Computed values

Task: estimate the r2SCAN shifted to the HSE06 gap result for hexagonal Li₁₀N₃Br [No. 187].
Answer: calculated E_onset − E_g 0.48 eV, photon energy at which the direct absorption coefficient reaches 10 μm⁻¹ 3.31 eV, direct absorption coefficient at 589 nm 0.00 per μm and limiting efficiency of a 0.5-micrometre-thick solar cell based on the direct absorption spectrum 4.3 %